First-principles data

We ran r2SCAN meta-GGA on a (100)-oriented B19 WIr surface and found that its surface energy is 2.8 J/m2.